Computed values

Within r2SCAN+rVV10, (Y, Ta) co-doped monoclinic ZrO2 (P21/c) with 6.25% Y and 6.25% Ta on the cation sites (zero stress, one Zr28Y2Ta2O64 special quasirandom structure (SQS)) is found to have a monoclinic angle of 99.0 ° and a volume per cation of 35.11 Å^3.

Within r2SCAN+rVV10, ZrO2:Ge (6.25 cat%) in the monoclinic P21/c phase (epitaxial constraint: polar phase (001), biaxial strain +3%, orientation of lowest energy for this phase, 1 SQS, Zr30Ge2O64) is found to have a monoclinic angle of 98.9 °, a volume per cation of 35.56 Å^3 and a mean of the two in-plane normal stresses (positive in tension) of 4.8 GPa.

Within r2SCAN+rVV10, monoclinic (P21/c) ZrO2 with Ti on 25% of the cation sites (stress-free, one quasi-random Zr24Ti8O64 cell) is found to have a monoclinic angle of 99.2 ° and a volume per cation of 33.74 Å^3.

Within r2SCAN+rVV10, monoclinic (P21/c) Hf0.5Zr0.5O2 with Ge on 6.25% of the cation sites (clamped to the polar phase's (001) plane at -1% biaxial strain, in its own lowest orientation, one quasi-random Hf15Zr15Ge2O64 cell) is found to have a monoclinic angle of 97.9 °, a volume per cation of 34.03 Å^3 and a mean of the two in-plane normal stresses (positive in tension) of -2.1 GPa.

Within r2SCAN+rVV10, monoclinic (P21/c) HfO2 with Si on 12.5% of the cation sites, with the dopants filling adjacent cation planes in turn, normal to the polar phase's b axis (stress-free, Hf28Si4O64 cell) (remark: the monoclinic phase is strongly distorted) is found to have a monoclinic angle of 98.2 ° and a volume per cation of 33.40 Å^3.

Y-substituted HfO2 in the monoclinic P21/c structure (6.25% of cation sites, filled layer by layer in adjacent planes normal to the polar phase's c axis) with charge-balancing vacancies on 1.56% of the O sublattice (σ = 0, Hf30Y2O63 supercell) was studied in r2SCAN+rVV10, where its monoclinic angle equals 99.5 ° and its volume per cation equals 34.67 Å^3.

ZrO2:Er (18.8 cat%) in the monoclinic P21/c phase with compensating V_O on 4.69% of sites (zero stress, one Zr26Er6O61 special quasirandom structure (SQS)) was studied in r2SCAN+rVV10, where its monoclinic angle equals 98.5 ° and its volume per cation equals 35.88 Å^3.

cation-anion co-doped m-HfO2 (P21/c), Ta on 6.25% of cation sites, N on 3.12% of anion sites (zero stress, one Hf30Ta2O62N2 special quasirandom structure (SQS)) was studied in r2SCAN+rVV10, where its monoclinic angle equals 99.4 ° and its volume per cation equals 34.16 Å^3.

(La, Nb) co-doped monoclinic Hf0.5Zr0.5O2 (P21/c) with 12.5% La and 12.5% Nb on the cation sites (zero stress, one Hf12Zr12La4Nb4O64 special quasirandom structure (SQS)) was studied in r2SCAN+rVV10, where its monoclinic angle equals 98.5 ° and its volume per cation equals 36.09 Å^3.

Within r2SCAN+rVV10, O-deficient Al-doped monoclinic ZrO2 (P21/c), 6.25% of cations replaced by Al, 1.56% of O sites vacant to balance the dopant and 3.12% more vacant and uncompensated (zero stress, one Zr30Al2O61 special quasirandom structure (SQS)) is found to have a monoclinic angle of 99.2 ° and a volume per cation of 34.56 Å^3.

monoclinic (P21/c) Hf0.5Zr0.5O2 with S on 3.12% of the anion sites (zero stress, one Hf16Zr16O62S2 special quasirandom structure (SQS)) was studied in r2SCAN+rVV10, where its monoclinic angle equals 98.8 ° and its volume per cation equals 34.86 Å^3.

ZrO2:Ba (6.25 cat%) in the monoclinic P21/c phase with compensating V_O on 3.12% of sites (epitaxial constraint: polar phase (001), biaxial strain 0%, orientation of lowest energy for this phase, 1 SQS, Zr30Ba2O62) was studied in r2SCAN+rVV10, where its monoclinic angle equals 98.0 °, its volume per cation equals 35.24 Å^3 and its mean of the two in-plane normal stresses (positive in tension) equals -0.6 GPa.

Within r2SCAN+rVV10, monoclinic ZrO2 (P21/c) missing 1.56% of its O atoms, with the resulting vacancies uncompensated (σ = 0, Zr32O63 supercell) is found to have a monoclinic angle of 99.1 ° and a volume per cation of 34.95 Å^3.

Within r2SCAN+rVV10, ZrO2:Er (12.5 cat%) in the monoclinic P21/c phase with compensating V_O on 3.12% of sites (zero stress, one Zr28Er4O62 special quasirandom structure (SQS)) is found to have a monoclinic angle of 98.9 ° and a volume per cation of 35.63 Å^3.

ZrO2:Sr (6.25 cat%) in the monoclinic P21/c phase with compensating V_O on 3.12% of sites (zero stress, one Zr30Sr2O62 special quasirandom structure (SQS)) was studied in r2SCAN+rVV10, where its monoclinic angle equals 98.4 ° and its volume per cation equals 35.65 Å^3.

ZrO2:Si (6.25 cat%) in the monoclinic P21/c phase (epitaxial constraint: polar phase (001), biaxial strain -3%, orientation of lowest energy for this phase, 1 SQS, Zr30Si2O64) was studied in r2SCAN+rVV10, where its monoclinic angle equals 97.3 °, its volume per cation equals 33.93 Å^3 and its mean of the two in-plane normal stresses (positive in tension) equals -8.3 GPa.

Al-substituted HfO2 in the monoclinic P21/c structure (6.25% of cation sites, filled layer by layer in adjacent planes normal to the polar phase's c axis) with charge-balancing vacancies on 1.56% of the O sublattice (σ = 0, Hf30Al2O63 supercell) was studied in r2SCAN+rVV10, where its monoclinic angle equals 99.5 ° and its volume per cation equals 33.99 Å^3.

Within r2SCAN+rVV10, (Ca, Mo) co-doped monoclinic HfO2 (P21/c) with 6.25% Ca and 6.25% Mo on the cation sites (zero stress, one Hf28Ca2Mo2O64 special quasirandom structure (SQS)) is found to have a monoclinic angle of 99.1 ° and a volume per cation of 34.31 Å^3.

(Ca, W) co-doped monoclinic Hf0.5Zr0.5O2 (P21/c) with 6.25% Ca and 6.25% W on the cation sites (zero stress, one Hf14Zr14Ca2W2O64 special quasirandom structure (SQS)) was studied in r2SCAN+rVV10, where its monoclinic angle equals 99.1 ° and its volume per cation equals 34.70 Å^3.

Within r2SCAN+rVV10, Hf0.5Zr0.5O2:Sc (12.5 cat%) in the monoclinic P21/c phase with compensating V_O on 3.12% of sites (epitaxial constraint: polar phase (001), biaxial strain 0%, orientation of lowest energy for this phase, 1 SQS, Hf14Zr14Sc4O62) is found to have a monoclinic angle of 98.7 °, a volume per cation of 34.33 Å^3 and a mean of the two in-plane normal stresses (positive in tension) of -1.7 GPa.

cation-anion co-doped m-HfO2 (P21/c), Nb on 12.5% of cation sites, N on 6.25% of anion sites (zero stress, one Hf28Nb4O60N4 special quasirandom structure (SQS)) was studied in r2SCAN+rVV10, where its monoclinic angle equals 99.4 ° and its volume per cation equals 34.02 Å^3.

Within r2SCAN+rVV10, ZrO2:B (12.5 cat%) in the monoclinic P21/c phase with compensating V_O on 3.12% of sites (zero stress, one Zr28B4O62 special quasirandom structure (SQS)) is found to have a monoclinic angle of 98.6 ° and a volume per cation of 34.85 Å^3.

HfO2:Fe (6.25 cat%) in the monoclinic P21/c phase with compensating V_O on 1.56% of sites (zero stress, one Hf30Fe2O63 special quasirandom structure (SQS)) was studied in r2SCAN+rVV10, where its monoclinic angle equals 99.3 °, its volume per cation equals 34.11 Å^3 and its net cell spin moment with initial moments aligned parallel equals 10 μB.

monoclinic Hf0.5Zr0.5O2 (P21/c) (epitaxial constraint: polar phase (001), biaxial strain +3%, orientation of lowest energy for this phase, 1 SQS, Hf16Zr16O64) was studied in r2SCAN+rVV10, where its monoclinic angle equals 99.6 °, its volume per cation equals 35.25 Å^3 and its mean of the two in-plane normal stresses (positive in tension) equals 3.9 GPa.

monoclinic (P21/c) Hf0.5Zr0.5O2 with Ba on 6.25% of the cation sites and compensating vacancies on 3.12% of the O sites (stress-free, one quasi-random Hf15Zr15Ba2O62 cell) was studied in r2SCAN+rVV10, where its monoclinic angle equals 98.4 ° and its volume per cation equals 35.04 Å^3.

monoclinic (P21/c) HfO2 where Gd and Ce occupy 12.5% and 6.25% of the cation sites and compensating vacancies occupy 3.12% of the O sites (zero stress, one Hf26Gd4Ce2O62 special quasirandom structure (SQS)) was studied in r2SCAN+rVV10, where its monoclinic angle equals 98.6 ° and its volume per cation equals 35.80 Å^3.

monoclinic (P21/c) Hf0.5Zr0.5O2 with Sc on 6.25% of the cation sites and compensating vacancies on 1.56% of the O sites (stress-free, one quasi-random Hf15Zr15Sc2O63 cell) was studied in r2SCAN+rVV10, where its monoclinic angle equals 99.3 ° and its volume per cation equals 34.65 Å^3.

Hf0.5Zr0.5O2:Fe (18.8 cat%) in the monoclinic P21/c phase with compensating V_O on 4.69% of sites (zero stress, one Hf13Zr13Fe6O61 special quasirandom structure (SQS)) was studied in r2SCAN+rVV10 (remark: an electronic state is unsure), where its monoclinic angle equals 99.4 °, its volume per cation equals 34.12 Å^3 and its net cell spin moment with initial moments aligned parallel equals 30 μB.

HfO2:Cr (18.8 cat%) in the monoclinic P21/c phase with compensating V_O on 4.69% of sites (zero stress, one Hf26Cr6O61 special quasirandom structure (SQS)) was studied in r2SCAN+rVV10, where its monoclinic angle equals 98.7 °, its volume per cation equals 33.63 Å^3 and its net cell spin moment with initial moments aligned parallel equals 18 μB.

monoclinic (P21/c) HfO2 with Al on 6.25% of the cation sites and P on 6.25% of the cation sites (stress-free, one quasi-random Hf28Al2P2O64 cell) was studied in r2SCAN+rVV10, where its monoclinic angle equals 100.4 ° and its volume per cation equals 34.16 Å^3.

monoclinic (P21/c) HfO2 with Eu on 6.25% of the cation sites and compensating vacancies on 1.56% of the O sites (stress-free, one quasi-random Hf30Eu2O63 cell) was studied in r2SCAN+rVV10, where its monoclinic angle equals 99.2 ° and its volume per cation equals 34.90 Å^3.

monoclinic (P21/c) HfO2 with Dy on 18.8% of the cation sites and compensating vacancies on 4.69% of the O sites (stress-free, one quasi-random Hf26Dy6O61 cell) was studied in r2SCAN+rVV10, where its monoclinic angle equals 98.6 ° and its volume per cation equals 35.35 Å^3.